Computed values

PET-OMat-S (machine-learned potential) gives Hf1 N2 Ti3 (space group No. 38) a G_Hill of 108.9 GPa, a Hill Young's modulus E_H of 274.8 GPa, a VRH Poisson's ratio of 0.261, a polycrystalline longitudinal sound velocity of 6.786 km/s, a polycrystalline transverse sound velocity of 3.858 km/s and an elastic Debye temperature θ_D of 539.8 K.